Relaxed structures from a DFT study of a neutral Pb atom on Si's site in H-covered Si(001)-2×1, strained by +3.0% in its plane

They can include metastable forms and reference structures, such as a clean host or a free molecule. Learned potentials proposed many of the starting structures, and made any amorphous part.

A slab (H48PbSi223), relaxed in r2SCAN+rVV10 with the first 64 atoms held:
272
Lattice="15.836 0 0 0 15.836 0 0 0 32.5" pbc="T T F"
H 1.154 1.98 6
H 2.805 1.98 6
H 5.113 1.98 6
H 6.764 1.98 6
H 9.072 1.98 6
H 10.723 1.98 6
H 13.031 1.98 6
H 14.682 1.98 6
H 1.154 5.939 6
H 2.805 5.939 6
H 5.113 5.939 6
H 6.764 5.939 6
H 9.072 5.939 6
H 10.723 5.939 6
H 13.031 5.939 6
H 14.682 5.939 6
H 1.154 9.898 6
H 2.805 9.898 6
H 5.113 9.898 6
H 6.764 9.898 6
H 9.072 9.898 6
H 10.723 9.898 6
H 13.031 9.898 6
H 14.682 9.898 6
H 1.154 13.857 6
H 2.805 13.857 6
H 5.113 13.857 6
H 6.764 13.857 6
H 9.072 13.857 6
H 10.723 13.857 6
H 13.031 13.857 6
H 14.682 13.857 6
Si 0 1.98 6.942
Si 3.959 1.98 6.942
Si 7.918 1.98 6.942
Si 11.877 1.98 6.942
Si 0 5.939 6.942
Si 3.959 5.939 6.942
Si 7.918 5.939 6.942
Si 11.877 5.939 6.942
Si 0 9.898 6.942
Si 3.959 9.898 6.942
Si 7.918 9.898 6.942
Si 11.877 9.898 6.942
Si 0 13.857 6.942
Si 3.959 13.857 6.942
Si 7.918 13.857 6.942
Si 11.877 13.857 6.942
Si 0 0 8.273
Si 3.959 0 8.273
Si 7.918 0 8.273
Si 11.877 0 8.273
Si 0 3.959 8.273
Si 3.959 3.959 8.273
Si 7.918 3.959 8.273
Si 11.877 3.959 8.273
Si 0 7.918 8.273
Si 3.959 7.918 8.273
Si 7.918 7.918 8.273
Si 11.877 7.918 8.273
Si 0 11.877 8.273
Si 3.959 11.877 8.273
Si 7.918 11.877 8.273
Si 11.877 11.877 8.273
Si 5.939 -0.001 9.606
Si 9.897 -0.001 9.599
Si 1.979 3.958 9.597
Si 5.938 3.959 9.606
Si 9.898 3.959 9.599
Si 13.858 3.958 9.604
Si 1.979 7.919 9.597
Si 5.938 7.919 9.606
Si 9.898 7.919 9.599
Si 13.858 7.919 9.604
Si 1.977 11.882 9.594
Si 5.939 11.878 9.606
Si 9.897 11.878 9.599
Si 13.859 11.881 9.601
Si 1.977 15.831 9.594
Si 13.859 15.832 9.601
Si 1.973 1.972 10.914
Si 5.938 1.978 10.937
Si 9.898 1.978 10.925
Si 13.864 1.972 10.927
Si 1.978 5.939 10.922
Si 5.937 5.939 10.938
Si 9.899 5.939 10.925
Si 13.859 5.938 10.935
Si 1.972 9.905 10.914
Si 5.938 9.899 10.937
Si 9.898 9.899 10.925
Si 13.864 9.904 10.927
Si 1.979 13.856 10.926
Si 5.939 13.856 10.939
Si 9.897 13.857 10.927
Si 13.857 13.856 10.938
Si 3.939 1.966 12.243
Si 11.881 1.967 12.244
Si 3.939 9.912 12.244
Si 11.881 9.911 12.244
Si 0.008 1.976 12.258
Si 7.925 1.98 12.264
Si 0.008 5.938 12.262
Si 3.948 5.939 12.257
Si 7.925 5.939 12.26
Si 11.874 5.939 12.257
Si 0.008 9.901 12.259
Si 7.925 9.897 12.264
Si 0.008 13.856 12.262
Si 3.951 13.857 12.262
Si 7.925 13.856 12.264
Si 11.87 13.857 12.262
Si 0.011 -0.001 13.592
Si 3.947 -0.001 13.591
Si 7.928 0 13.595
Si 11.869 -0.001 13.591
Si 3.928 3.939 13.563
Si 11.886 3.941 13.565
Si 0.012 3.955 13.589
Si 7.929 3.963 13.593
Si 0.012 7.921 13.589
Si 3.928 7.939 13.564
Si 7.929 7.914 13.593
Si 11.886 7.937 13.565
Si 0.011 11.878 13.593
Si 3.947 11.878 13.592
Si 7.928 11.876 13.595
Si 11.869 11.878 13.591
Si 1.98 -0.001 14.947
Si 5.937 0 14.9
Si 9.899 0 14.947
Si 13.858 -0.001 14.899
Si 5.908 3.935 14.862
Si 9.928 3.938 14.912
Si 1.977 3.957 14.945
Si 13.861 3.956 14.896
Si 1.977 7.921 14.945
Si 5.908 7.942 14.862
Si 9.928 7.94 14.912
Si 13.861 7.921 14.896
Si 1.98 11.878 14.948
Si 5.937 11.877 14.9
Si 9.899 11.877 14.947
Si 13.858 11.878 14.899
Si 5.756 5.939 16.095
Si 5.934 1.979 16.224
Si 13.859 1.978 16.219
Si 10.074 5.939 16.173
Si 13.885 5.938 16.217
Si 5.934 9.898 16.224
Si 13.859 9.899 16.219
Si 5.939 13.857 16.223
Si 13.858 13.857 16.221
Si 1.979 1.978 16.288
Si 9.9 1.979 16.29
Si 1.956 5.939 16.289
Si 1.979 9.899 16.288
Si 9.9 9.898 16.291
Si 1.981 13.857 16.29
Si 9.898 13.857 16.289
Si 7.88 1.927 17.591
Si 3.994 1.975 17.588
Si 11.917 1.975 17.584
Si 15.8 1.978 17.585
Si 3.948 5.939 17.588
Pb 7.876 5.939 17.59
Si 11.968 5.938 17.584
Si 15.801 5.939 17.588
Si 3.994 9.902 17.589
Si 11.917 9.902 17.584
Si 15.8 9.899 17.585
Si 7.88 9.95 17.591
Si 3.997 13.857 17.588
Si 7.882 13.857 17.589
Si 11.915 13.857 17.585
Si 15.8 13.857 17.586
Si 15.786 0 18.917
Si 4.013 3.953 18.919
Si 11.928 3.953 18.914
Si 15.786 3.956 18.918
Si 4.013 7.924 18.92
Si 11.928 7.924 18.913
Si 15.787 7.921 18.917
Si 4.011 11.88 18.922
Si 7.867 11.904 18.926
Si 11.928 11.879 18.917
Si 15.786 11.878 18.917
Si 4.01 15.834 18.922
Si 7.867 15.81 18.926
Si 11.928 15.834 18.917
Si 7.864 3.778 19.044
Si 7.863 8.1 19.044
Si 1.979 -0.001 20.136
Si 1.982 3.955 20.136
Si 1.982 7.922 20.136
Si 1.979 11.878 20.136
Si 9.902 11.881 20.141
Si 9.902 15.832 20.141
Si 9.919 3.928 20.172
Si 9.919 7.949 20.172
Si 13.856 0 20.355
Si 5.916 3.924 20.404
Si 13.855 3.955 20.356
Si 13.855 7.922 20.355
Si 5.915 7.953 20.404
Si 5.935 11.882 20.369
Si 13.856 11.877 20.355
Si 5.935 15.831 20.369
Si 1.982 1.975 21.426
Si 1.98 5.939 21.416
Si 9.892 5.939 21.417
Si 1.982 9.902 21.426
Si 1.976 13.857 21.423
Si 9.901 13.857 21.428
Si 9.924 1.958 21.455
Si 9.924 9.92 21.455
Si 13.857 1.976 21.734
Si 5.942 5.938 21.738
Si 13.854 5.938 21.724
Si 13.857 9.901 21.734
Si 5.933 13.856 21.748
Si 13.852 13.856 21.727
Si 5.921 1.956 21.773
Si 5.921 9.921 21.774
Si 0.133 1.977 22.912
Si 3.81 1.963 22.943
Si 8.058 1.97 22.93
Si 11.761 1.964 22.947
Si 0.132 5.938 22.907
Si 3.821 5.938 22.915
Si 8.056 5.938 22.919
Si 11.742 5.938 22.908
Si 0.133 9.899 22.912
Si 3.81 9.913 22.943
Si 8.058 9.906 22.929
Si 11.761 9.912 22.947
Si 0.125 13.856 22.91
Si 3.812 13.856 22.927
Si 8.057 13.856 22.924
Si 11.746 13.856 22.921
Si 0.763 3.96 24.087
Si 3.181 3.96 24.096
Si 8.693 3.957 24.095
Si 11.113 3.959 24.093
Si 0.762 7.917 24.088
Si 3.181 7.917 24.096
Si 8.694 7.92 24.095
Si 11.113 7.917 24.094
Si 0.748 11.881 24.096
Si 3.163 11.887 24.113
Si 8.697 11.882 24.109
Si 11.119 11.888 24.118
Si 0.747 15.832 24.095
Si 3.163 15.825 24.113
Si 8.697 15.83 24.109
Si 11.119 15.824 24.118
H 0.262 3.963 25.495
H 3.67 3.969 25.508
H 8.203 3.963 25.506
H 11.604 3.977 25.504
H 0.262 7.914 25.496
H 3.669 7.907 25.508
H 8.203 7.911 25.505
H 11.605 7.898 25.505
H 0.237 11.88 25.5
H 3.652 11.893 25.524
H 8.201 11.888 25.518
H 11.608 11.913 25.529
H 0.237 15.831 25.5
H 3.65 15.819 25.525
H 8.202 15.822 25.518
H 11.608 15.799 25.529

A slab (H48PbSi223), relaxed in r2SCAN+rVV10 with the first 64 atoms held:
272
Lattice="15.836 0 0 0 15.836 0 0 0 32.5" pbc="T T F"
H 1.154 1.98 6
H 2.805 1.98 6
H 5.113 1.98 6
H 6.764 1.98 6
H 9.072 1.98 6
H 10.723 1.98 6
H 13.031 1.98 6
H 14.682 1.98 6
H 1.154 5.939 6
H 2.805 5.939 6
H 5.113 5.939 6
H 6.764 5.939 6
H 9.072 5.939 6
H 10.723 5.939 6
H 13.031 5.939 6
H 14.682 5.939 6
H 1.154 9.898 6
H 2.805 9.898 6
H 5.113 9.898 6
H 6.764 9.898 6
H 9.072 9.898 6
H 10.723 9.898 6
H 13.031 9.898 6
H 14.682 9.898 6
H 1.154 13.857 6
H 2.805 13.857 6
H 5.113 13.857 6
H 6.764 13.857 6
H 9.072 13.857 6
H 10.723 13.857 6
H 13.031 13.857 6
H 14.682 13.857 6
Si 0 1.98 6.942
Si 3.959 1.98 6.942
Si 7.918 1.98 6.942
Si 11.877 1.98 6.942
Si 0 5.939 6.942
Si 3.959 5.939 6.942
Si 7.918 5.939 6.942
Si 11.877 5.939 6.942
Si 0 9.898 6.942
Si 3.959 9.898 6.942
Si 7.918 9.898 6.942
Si 11.877 9.898 6.942
Si 0 13.857 6.942
Si 3.959 13.857 6.942
Si 7.918 13.857 6.942
Si 11.877 13.857 6.942
Si 0 0 8.273
Si 3.959 0 8.273
Si 7.918 0 8.273
Si 11.877 0 8.273
Si 0 3.959 8.273
Si 3.959 3.959 8.273
Si 7.918 3.959 8.273
Si 11.877 3.959 8.273
Si 0 7.918 8.273
Si 3.959 7.918 8.273
Si 7.918 7.918 8.273
Si 11.877 7.918 8.273
Si 0 11.877 8.273
Si 3.959 11.877 8.273
Si 7.918 11.877 8.273
Si 11.877 11.877 8.273
Si 1.979 0 9.6
Si 5.937 0 9.607
Si 9.899 0 9.6
Si 13.857 0 9.607
Si 5.928 3.943 9.593
Si 9.908 3.943 9.585
Si 1.98 3.959 9.601
Si 13.856 3.959 9.608
Si 1.98 7.918 9.603
Si 5.941 7.918 9.609
Si 9.895 7.918 9.602
Si 13.856 7.918 9.609
Si 1.98 11.877 9.601
Si 5.928 11.893 9.593
Si 9.908 11.893 9.585
Si 13.856 11.877 9.608
Si 1.979 1.979 10.929
Si 5.937 1.975 10.943
Si 9.899 1.975 10.931
Si 13.857 1.979 10.941
Si 1.979 5.938 10.931
Si 5.918 5.913 10.913
Si 9.918 5.913 10.901
Si 13.857 5.938 10.944
Si 1.978 9.898 10.931
Si 5.918 9.923 10.914
Si 9.918 9.923 10.901
Si 13.856 9.898 10.944
Si 1.979 13.857 10.929
Si 5.937 13.861 10.944
Si 9.899 13.861 10.931
Si 13.857 13.857 10.941
Si 7.925 5.763 12.155
Si 7.925 10.073 12.155
Si 0.007 1.979 12.267
Si 3.95 1.978 12.267
Si 7.925 1.953 12.27
Si 11.871 1.978 12.267
Si 0.007 5.939 12.27
Si 3.949 5.935 12.272
Si 11.87 5.936 12.272
Si 0.007 9.897 12.27
Si 3.949 9.902 12.272
Si 11.87 9.901 12.273
Si 0.007 13.856 12.267
Si 3.95 13.859 12.267
Si 7.925 13.883 12.27
Si 11.871 13.859 12.267
Si 0.01 0 13.599
Si 3.947 0.001 13.6
Si 7.928 0 13.606
Si 11.868 0 13.6
Si 7.929 3.908 13.602
Si 0.01 3.958 13.599
Si 3.944 3.956 13.601
Si 11.871 3.956 13.601
Si 0.011 7.918 13.602
Si 3.894 7.918 13.604
Pb 7.934 7.918 13.615
Si 11.918 7.918 13.607
Si 0.01 11.878 13.6
Si 3.944 11.881 13.601
Si 7.929 11.928 13.603
Si 11.871 11.881 13.601
Si 5.936 0 14.91
Si 13.858 0 14.908
Si 5.932 3.959 14.908
Si 13.859 3.958 14.91
Si 13.884 7.918 14.915
Si 5.933 11.878 14.908
Si 13.859 11.879 14.91
Si 1.978 0 14.955
Si 9.901 0 14.957
Si 1.977 3.958 14.957
Si 9.904 3.959 14.956
Si 1.952 7.918 14.963
Si 5.755 7.918 15.035
Si 1.977 11.879 14.958
Si 9.904 11.877 14.956
Si 10.084 7.918 15.089
Si 5.935 1.98 16.231
Si 13.858 1.978 16.23
Si 13.861 5.934 16.235
Si 13.861 9.902 16.235
Si 5.935 13.856 16.232
Si 13.858 13.858 16.23
Si 1.978 1.979 16.298
Si 9.902 1.98 16.3
Si 1.975 5.935 16.303
Si 5.907 5.915 16.269
Si 9.931 5.914 16.34
Si 1.975 9.902 16.303
Si 5.907 9.922 16.269
Si 9.932 9.923 16.341
Si 1.977 13.858 16.298
Si 9.902 13.857 16.3
Si 3.992 1.978 17.597
Si 7.881 1.98 17.592
Si 11.919 1.978 17.599
Si 15.799 1.978 17.597
Si 3.975 5.918 17.627
Si 7.882 5.942 17.595
Si 11.938 5.917 17.628
Si 15.799 5.934 17.602
Si 3.975 9.918 17.627
Si 7.882 9.895 17.595
Si 11.938 9.919 17.628
Si 15.799 9.903 17.602
Si 3.992 13.858 17.597
Si 7.881 13.856 17.592
Si 11.919 13.858 17.599
Si 15.799 13.858 17.597
Si 4.007 0 18.927
Si 7.868 0 18.922
Si 11.932 0 18.928
Si 15.784 0 18.928
Si 3.995 3.944 18.947
Si 11.944 3.943 18.949
Si 7.869 3.959 18.924
Si 15.784 3.954 18.933
Si 4.004 7.918 18.932
Si 7.868 7.918 18.927
Si 11.936 7.918 18.933
Si 15.785 7.918 18.928
Si 3.995 11.893 18.947
Si 7.869 11.878 18.924
Si 11.944 11.893 18.949
Si 15.784 11.883 18.933
Si 1.977 0 20.146
Si 9.898 0 20.139
Si 9.9 3.956 20.142
Si 1.976 7.918 20.148
Si 9.9 7.918 20.141
Si 9.9 11.88 20.142
Si 1.97 3.949 20.159
Si 1.97 11.887 20.159
Si 5.939 0 20.362
Si 13.859 0 20.372
Si 13.866 3.949 20.384
Si 5.939 3.956 20.365
Si 5.937 7.918 20.364
Si 13.861 7.918 20.373
Si 5.939 11.88 20.365
Si 13.866 11.887 20.384
Si 1.973 1.972 21.441
Si 9.897 1.977 21.427
Si 1.977 5.937 21.432
Si 9.899 5.938 21.424
Si 1.976 9.899 21.432
Si 9.899 9.899 21.425
Si 1.973 13.864 21.441
Si 9.897 13.859 21.428
Si 5.94 1.978 21.738
Si 5.939 5.938 21.736
Si 13.86 5.937 21.747
Si 5.939 9.898 21.736
Si 13.86 9.899 21.747
Si 5.94 13.858 21.738
Si 13.863 1.972 21.755
Si 13.862 13.864 21.756
Si 0.137 1.972 22.942
Si 3.827 1.978 22.924
Si 8.052 1.977 22.921
Si 11.74 1.977 22.924
Si 0.137 5.938 22.931
Si 3.825 5.938 22.92
Si 8.053 5.938 22.917
Si 11.742 5.938 22.921
Si 0.137 9.898 22.931
Si 3.826 9.898 22.92
Si 8.053 9.897 22.917
Si 11.742 9.898 22.921
Si 0.137 13.863 22.943
Si 3.826 13.858 22.924
Si 8.052 13.857 22.921
Si 11.741 13.858 22.924
Si 0.781 0 24.123
Si 3.2 0 24.107
Si 8.683 -0.001 24.101
Si 11.102 0 24.101
Si 0.775 3.958 24.106
Si 3.194 3.959 24.1
Si 8.686 3.959 24.096
Si 11.104 3.959 24.097
Si 0.775 7.918 24.106
Si 3.195 7.918 24.098
Si 8.686 7.918 24.094
Si 11.104 7.918 24.095
Si 0.775 11.877 24.107
Si 3.194 11.877 24.099
Si 8.686 11.877 24.095
Si 11.105 11.877 24.097
H 0.296 0 25.536
H 3.705 0 25.513
H 11.596 -0.001 25.511
H 0.286 3.962 25.517
H 3.693 3.96 25.508
H 8.189 3.96 25.505
H 11.598 3.959 25.507
H 0.287 7.918 25.517
H 3.693 7.918 25.506
H 8.189 7.916 25.503
H 11.599 7.917 25.505
H 0.287 11.872 25.519
H 3.692 11.874 25.508
H 8.19 11.874 25.505
H 11.598 11.875 25.508
H 8.186 15.834 25.509
